We ran HSE06 on a tungsten atom occupying a cadmium lattice site (W_Cd) in hawleyite (CdS) and found that its nearest-neighbour W–S distance, charge state +1 is 2.38 Å and its Δr(W) from the lattice site, q = +1 is 0.06 Å.